Simulation summary

Task: estimate the harmonic transition-state theory on r2SCAN+rVV10//rev-vdW-DF2 result for the reaction Ir(EtCp)(cod)* → Ir(cyclo[CCH2CH2CHCHCH2CH2CH])(EtCp)* + H* on Ir(111) precovered with 3.7 CO per nm² (1.61 nm² cell, cod: 1,5-cyclooctadiene) (remark: the same calculation in rev-vdW-DF2 missed its lab check on clean surfaces' barriers; may be too fast, as any rise to the separated fragments isn't counted).
Answer: log10 of the forward rate constant in s⁻¹ at 200 °C 9.2, log10 of the forward rate constant in s⁻¹ at 300 °C 9.9 and log10 of the forward rate constant in s⁻¹ at 400 °C 10.4

Task: estimate the harmonic transition-state theory on RPBE//rev-vdW-DF2 result for the reaction AlHCl* → AlH* + Cl* on Al-terminated Ni2Al3(10-11).
Answer: log10 of the forward rate constant in s⁻¹ at 200 °C 8.3, log10 of the forward rate constant in s⁻¹ at 300 °C 9.0, log10 of the forward rate constant in s⁻¹ at 400 °C 9.5 and lg(k$_{rev}$/s⁻¹) at 300 °C, site-normalised, unit coverages 7.5

Task: estimate the harmonic transition-state theory on RPBE//rev-vdW-DF2 result for the reaction CHCCHCHCHC* → CHCHCHC* + CHC* on Ni/Si-terminated NiSi(010) (axes b < a < c) (remark: the surface itself rearranges; a much lower path may exist).
Answer: log10 of the forward rate constant in s⁻¹ at 200 °C -6.1, log10 of the forward rate constant in s⁻¹ at 300 °C -2.7, log10 of the forward rate constant in s⁻¹ at 400 °C -0.3 and lg(k$_{rev}$/s⁻¹) at 300 °C, site-normalised, unit coverages 2.0

Q: What does harmonic transition-state theory on optB88-vdW//rev-vdW-DF2 give for the elementary step CHCHCCH(O)CH$_{2}$CH$_{2}$CC* + * → CHCHCCH(O)CH$_{2}$CHCC* + H* on Rh(100) (remark: the same calculation in rev-vdW-DF2 missed its lab check on barriers)?
A: The log10 of the forward rate constant in s⁻¹ at 200 °C is 2.2, the log10 of the forward rate constant in s⁻¹ at 300 °C is 4.2, the log10 of the forward rate constant in s⁻¹ at 400 °C is 5.6 and the lg(k$_{rev}$/s⁻¹) at 300 °C, site-normalised, unit coverages is 8.1.

Task: estimate the harmonic transition-state theory on optB88-vdW//rev-vdW-DF2 result for the bond-breaking step that turns adsorbed Hf(NH$_{3}$)I$_{4}$ into adsorbed Hf(NH$_{2}$)I$_{4}$ plus hydrogen adatom on Hf/N-terminated HfN(100) (remark: the same calculation in rev-vdW-DF2 missed its lab check on barriers; a much lower path may exist).
Answer: log10 of the forward rate constant in s⁻¹ at 200 °C -5.1, log10 of the forward rate constant in s⁻¹ at 300 °C -2.1, log10 of the forward rate constant in s⁻¹ at 400 °C 0.0 and lg(k$_{rev}$/s⁻¹) at 300 °C, site-normalised, unit coverages -8.1

Task: estimate the harmonic transition-state theory on RPBE//rev-vdW-DF2 result for the reaction Ru(CH2CHCHCH2)(PhEt)* → Ru(PhEt)* + CH2CHCHCH2* on Ru(10-15) precovered with 5.9 O per nm² (1.69 nm² cell, PhEt: ethylbenzene) (remark: the layer rearranges into a higher form than its reference, and a lower one may exist; the search may have missed a lower arrangement of the layer; may be too fast, as any rise to the separated fragments isn't counted).
Answer: log10 of the forward rate constant in s⁻¹ at 200 °C 11.2, log10 of the forward rate constant in s⁻¹ at 300 °C 11.5, log10 of the forward rate constant in s⁻¹ at 400 °C 11.7 and log10(reaction probability per collision from the gas) at 300 °C, site blocking by the layer ignored -6.0

Task: estimate the harmonic transition-state theory on rev-vdW-DF2 result for the reaction cyclo[CH2CH2CH2CH2CH2]* → cyclo[CH2CH2CH2CH2CH]* + H* on Al/Cu-terminated η2-CuAl(001) (axes b < c < a) (remark: this method missed its lab check on barriers).
Answer: log10 of the forward rate constant in s⁻¹ at 200 °C 0.0, log10 of the forward rate constant in s⁻¹ at 300 °C 2.0, log10 of the forward rate constant in s⁻¹ at 400 °C 3.5, lg(k$_{rev}$/s⁻¹) at 300 °C, site-normalised, unit coverages 1.1 and base-10 logarithm of the reactive sticking coefficient at 300 °C -10.1

Q: What does harmonic transition-state theory on RPBE//rev-vdW-DF2 give for the reaction Al(N(CH3)2)3* → Al(N(CH3)2)2* + N(CH3)2* on Al/Ni-terminated NiAl(110) precovered with 4.3 N(CH3)2 per nm² (surface cell area 1.64 nm²) (remark: the barrier may be far too high, as the path may not begin at the reactant's lowest pose; the saddle has no imaginary mode on a rigid slab; the layer rearranges into a higher form than its reference, and a lower one may exist; the search may have missed a lower arrangement of the layer; may be too fast, as any rise to the separated fragments isn't counted; the reactant is unbound in this method, so this means little)?
A: The log10 of the forward rate constant in s⁻¹ at 200 °C is -51.4, the log10 of the forward rate constant in s⁻¹ at 300 °C is -41.1 and the log10 of the forward rate constant in s⁻¹ at 400 °C is -33.8.